Computed values

Compound	Symmetry	Case	Theory	Remark	Result	experimental value
Cu₃LaB	Pm-3m	-	MGGAC	-	electronic density of states near the Fermi level (within about 0.2 eV) 0.563 states/eV per atom	-
WNbB	Cmcm	-	r2SCAN+SOC	-	formation enthalpy -0.5 eV atom⁻¹	-
CaMg2NSb	P4/mmm	-	GGA-PBEsol	-	optical extinction coefficient at a wavelength of 193 nm 2.100	-
AuK₃CsCl₃	Pm-3m	-	BEEF-vdW	-	polycrystalline shear modulus in the Voigt-Reuss-Hill approximation 7.01 GPa; VRH Young's modulus 17.91 GPa; C11 31.00 GPa; C12 4.65 GPa; C44 4.47 GPa; largest normal-mode wavenumber at the simulation cell's Brillouin-zone center 143.9 cm^-1	-
Cu₅IrTi₂	C222	-	rSCAN	-	atomic volume 13 Å³ per atom	-
SnMnCu₂SSe₃	Cm	-	HSE	-	formation enthalpy -0.6 eV atom⁻¹	-
SrTeF₆	Fm-3m	-	r²SCAN	-	atomic volume 23 Å³ per atom	-
scheelite-type calcium molybdate	I4₁/a	-	GGA-PBEsol	-	polycrystalline shear modulus in the Voigt-Reuss-Hill approximation 36.46 GPa; VRH Young's modulus 95.29 GPa; C11 144.4 GPa; C12 65.37 GPa; C13 49.22 GPa; C33 126.8 GPa	shear modulus 40 GPa (tetragonal, single crystal, 298 K, Hill average of single-crystal constants, adiabatic, ultrasonic pulse), Young's modulus 103 GPa, C11 145 GPa (tetragonal 4/m, single crystal), C12 66.4 GPa (single crystal), C13 44.6 GPa (single crystal), C33 126 GPa (single crystal, 293 K)
NbAg₃S₃Se	R3m	-	GGA-PBEsol	doubtful	effective mass of electrons 1.29 mₑ	-
ordered AlP₀.₇₅Sb₀.₂₅	Amm2	-	GGA-PBEsol	-	atomic volume 22 Å³ per atom	-
iridium (Ir)	-	biaxially strained by -1.6% in the (111) plane	r2SCAN+D3(BJ)	-	in-plane ρλ product 3.702 10⁻¹⁶ Ω m²; product of resistivity and electron mean free path along the c direction 3.524 10⁻¹⁶ Ω m²; energy relative to the unstrained structure 20.23 meV atom⁻¹; average in-plane normal stress (+ tensile, − compressive) -14.96 GPa	-
Ga₂AsBi	I-42d	-	PET-OMAD-S (machine-learned potential)	-	lowest optical-branch frequency at the BZ center (negative for an imaginary mode) 43.74 cm^-1; Tr(κ_L)/3 at 300 K 7.095 W/mK; in-plane (⊥ c) lattice thermal conductivity at 300 K 7.306 W/mK; lattice thermal conductivity in the c direction at 300 K 6.672 W/mK; mean κ_lat of the monoisotopic crystal at T = 300 K 7.117 W/mK	-